First-principles data

crystal	symmetry	system	method	remark	change in relaxed ideal work of fracture per Sc atom (energy at the new surface minus that in the bulk, negative if embrittling) [eV]	relative change in relaxed work of separation with respect to the pure crystal [%]	relaxed W_sep (total for the two surfaces) [J/m²]
MoSi2	I4/mmm, no. 139	decohesion at a (001) layer of scandium atoms substituting for molybdenum, C11b-type structure, Sc coverage 2.44 nm⁻² (1 per 4 in-plane primitive cells), neutral supercell, cut across a 1.33 Å interplanar gap, both faces Si-terminated	r²SCAN+rVV10 on r²SCAN geometries	not checked against measurements	-2.14	-15.3	4.64